Formula  Symmetry  Case  Theory  Remark  Surface energy γ [J/m2]  lab value
monoclinic HfO2(001)  -  film 7.9 angstroms in thickness  PW91  doubtful: it includes the strain energy of another functional's geometry  1.4  -
intermetallic Sc2In(10-10)  P63/mmc  film 12.9 angstroms in thickness  MACE-MPA-0 (machine-learned potential)  -  1.3  -
In6AsP2Sb3(10-10)  P31m  film 20.1 angstroms in thickness  WC  doubtful: it includes the strain energy of another functional's geometry  0.4  -
β-Co(111)  -  film 22.0 angstroms in thickness  DFT-PBEsol  -  2.5  Co (Fm-3m): mean surface energy = 2.282 J/m² (high temperature, near melting point)
Ruddlesden-Popper ZrBa2S4(100)  -  film 7.4 angstroms in thickness  DFT-PBEsol  -  0.5  -
cesium sulfide (Cs2S3)  Cmc21  (100)-oriented surface, film 11.4 angstroms in thickness  DFT (LDA)  doubtful: it includes the strain energy of another functional's geometry  0.3  -
Sr2Li2CTe(100)  Pmn21  film 8.2 angstroms in thickness  TPSS  doubtful: it includes the strain energy of another functional's geometry  0.4  -
Sb4S3Te3  C2/m  (010) surface, 8.2 Å film  PET-OMAD-S (machine-learned potential)  -  0.2  -
indium gallium aluminum antimonide (InGaAl2Sb4)  R3m  (11-20)-oriented surface, film 8.8 angstroms in thickness  DFT-PBEsol  -  0.5  -
intermetallic PtPdNi2(110)  Pmmm  film 4.3 angstroms in thickness  DFT-PBE  -  1.6  -
AlInAsSb(11-20)  P3m1  film 13.0 angstroms in thickness  MACE-MPA-0 (machine-learned potential)  -  0.4  -
Ru2GeSi(001)  P21  film 14.5 angstroms in thickness  PET-OMAD-S (machine-learned potential)  -  2.4  -
hafnium tungsten titanium oxide (HfW2TiO8)  Cmmm  (010)-oriented surface, film 6.9 angstroms in thickness  DFT (r2SCAN)  doubtful: it includes the strain energy of another functional's geometry  1.1  -
ruthenium cobalt silicide (RuCoSi2)  P21  (100)-oriented surface, film 4.6 angstroms in thickness  DFT-PBE  -  2.4  -
RbMnBr3  P63/mmc  (10-10) surface, 13.2 Å film  DFT-PBE  -  0.1  -
intermetallic AuAg(10-11)  R-3m  film 7.5 angstroms in thickness  DFT-PBEsol  doubtful: it includes the strain energy of another functional's geometry  1.4  -